{"formula": "(10-10) CdMgO2 surface", "sg": "R-3m", "case": "film thickness 4.5 Å", "xc": "DFT-r2SCAN", "surface energy σ [J/m2]": 1.70}
{"formula": "GaInO3", "sg": "R32", "case": "Zn at the In position, 1 in every 8 substituted", "observed": "undoped GaInO3 (β-Ga2O3 type, C2/m): band gap 3.3 eV (approximate)", "xc": "DFT (LDA)", "calculated largest gap near EF [eV]": 1.587, "calculated occupied-unoccupied gap [eV]": 0.000}
{"formula": "(1 0 0) t-hafnium(IV) oxide surface", "case": "film thickness 7.2 Å", "xc": "SevenNet-0 (machine-learned potential)", "surface energy σ [J/m2]": 0.97}
{"formula": "InGaSe2", "sg": "R3m", "xc": "PET-MAD-S 1.6+D3(BJ) (machine-learned potential)", "mean atomic volume [Å3/atom]": 26.7}
{"formula": "Ga6N5P", "sg": "P3m1", "case": "neutral missing N atom (site 1 of 5), 36-site supercell, all Δμ = 0 relative to the elemental phases", "xc": "DFT-r2SCAN", "formation energy [eV]": 4.17}
{"formula": "Ga2NP", "sg": "P-4m2", "case": "O at the N position, 1 in every 8 substituted", "xc": "MACE-MPA-0 (machine-learned potential)", "ΔE_sub [eV]": -2.65}
{"formula": "(11-20) Ga5PAs2Sb2 surface", "sg": "R3m", "case": "film thickness 8.2 Å", "xc": "LAK", "ionization energy [eV]": 5.02}
{"formula": "Mg3SeTe2", "sg": "C2/m", "xc": "DFT-r2SCAN", "mean Se–neighbor distance (6 nearest neighbors) [Å]": 2.817}
{"formula": "Pt2GeSi", "sg": "Pmn21", "xc": "SevenNet-0 (machine-learned potential)", "bulk modulus B [GPa]": 136}
{"formula": "Ru3IrO8", "sg": "Pmmm", "case": "N substituting for O (site 2 of 4), 6.25% N", "xc": "DFT-PBE", "electronic DOS in a window of about ±0.4 eV centered on the Fermi energy [states/eV per atom]": 0.597}
{"formula": "NaGa4", "sg": "I4/mmm", "case": "Zr substituting for Na, 1 in 5", "xc": "DFT-PBEsol", "ΔE_sub [eV]": 0.45}
{"formula": "Sn2Si3Ge5", "sg": "Cm", "case": "Ga substituting for Si (site 2 of 3), 1 in 9", "xc": "DFT (LDA)", "remark": "doubtful", "ΔE_sub [eV]": -0.20}
{"formula": "Zn2SSe", "sg": "R3m", "xc": "HSE06@PBE", "calculated largest gap near EF [eV]": 2.520, "calculated occupied-unoccupied gap [eV]": 2.520}
{"formula": "MnAu2", "sg": "I4/mmm", "case": "(001) surface, 17.4 Å film", "xc": "optB86b-vdW", "electronic DOS in a window of about ±0.2 eV centered on the Fermi energy [states/eV per atom]": 0.440, "spin polarization around the Fermi energy [%]": -35.26, "highest spin magnetic moment among all atomic sites [μ_B]": 3.874}
{"formula": "Sn3Si5", "sg": "P-43m", "case": "neutral Si vacancy (next to 1 Si and 3 Sn), 32-atom cell, Sn-rich", "xc": "DFT-PBE", "formation energy [eV]": 2.07}
{"formula": "Hf3S5Te", "sg": "Cm", "case": "sheet, 1 layer", "xc": "PBE+D3(BJ)", "formation energy from the elements [eV atom⁻¹]": -1.45}
{"formula": "(1 1 0) thortveitite-type magnesium diarsenate surface", "sg": "C2/m", "case": "film thickness 5.1 Å", "xc": "r²SCAN+rVV10", "E_vac − E_CBM [eV]": 3.98}
{"formula": "(0 0 1) rock-salt zirconium(III) nitride surface", "sg": "Fm-3m", "case": "film thickness 15.9 Å", "xc": "DFT-PBEsol", "surface energy σ [J/m2]": 1.62}
{"formula": "ZnSiPAs", "sg": "R3m", "case": "Bi substituting for Zn, 1 in 7", "xc": "rev-vdW-DF2", "ΔE_sub [eV]": 2.02}
{"formula": "(11-20) HgZrS3 surface", "sg": "R-3c", "case": "film thickness 13.2 Å", "xc": "DFT-PBEsol", "calculated E_gap [eV]": 0.90}
{"formula": "(0 0 1) perovskite calcium metastannate surface", "case": "film thickness 5.6 Å", "xc": "DFT-PBE", "surface energy σ [J/m2]": 1.01}
{"formula": "MoFe2B4", "sg": "Immm", "case": "neutral missing B atom (9-fold site), 35-site supercell, all Δμ = 0 relative to the elemental phases", "xc": "PET-OMat-S (machine-learned potential)", "formation energy [eV]": 1.11}
{"formula": "(11-20) Cd2AsBr surface", "sg": "P3m1", "case": "film thickness 9.0 Å", "xc": "DFT-HSE06", "calculated E_gap [eV]": 1.52}
{"formula": "B2 ScAl", "sg": "Pm-3m", "case": "Ta substituting for Sc, 1 in 16", "xc": "LDA (VWN)", "electronic DOS in a window of about ±0.4 eV centered on the Fermi energy [states/eV per atom]": 0.594}
{"formula": "BaCaAl4Ga4", "sg": "Cmmm", "xc": "DFT-PBE", "volumetric mass density [g/cc]": 4.281, "⟨dNN⟩ [Å]": 2.779, "length of lattice vector a [Å]": 6.259, "lattice parameter b [Å]": 11.18, "unit-cell parameter c [Å]": 6.254, "mean Al–neighbor distance (4 nearest neighbors) [Å]": 2.673}
{"formula": "NbMoS4", "sg": "P-6m2", "case": "neutral missing S atom (next to 3 Nb), 24-atom host supercell", "xc": "PBE+D3(BJ)", "electronic DOS in a window of about ±0.4 eV centered on the Fermi energy [states/eV per atom]": 0.279}
{"formula": "(10-11) rhombohedral trinickel disulphide surface", "case": "film thickness 12.2 Å", "xc": "DFT-PBEsol", "work function φ [eV]": 4.72}
{"formula": "cubic diamond (carbon)", "case": "(1 1 0) face, 6.3 Å thick hydrogen-passivated film", "xc": "BLYP", "surface formation energy with respect to the bulk and H2 molecules [J/m2]": -0.911}
{"formula": "GaAlAs2", "sg": "Cm", "case": "neutral antisite As on the Ga sublattice (site 3 of 3), 36-atom host supercell", "xc": "HSE06@PBE", "calculated largest gap near EF [eV]": 0.562, "calculated occupied-unoccupied gap [eV]": 0.562}
{"formula": "(0 1 0) Li2PdO2 surface", "sg": "Immm", "case": "film thickness 5.7 Å", "xc": "HSE06@PBE", "E_vac − E_CBM [eV]": 2.40}
{"formula": "(1 1 0) chalcopyrite copper aluminum selenide surface", "case": "film thickness 6.0 Å", "xc": "PET-OMAD-S (machine-learned potential)", "surface energy σ [J/m2]": 0.38}
{"formula": "ZrNb3C4", "sg": "R-3m", "case": "(11-20) surface, 6.4 Å film", "xc": "DFT-PBEsol", "electronic DOS in a window of about ±0.2 eV centered on the Fermi energy [states/eV per atom]": 0.415}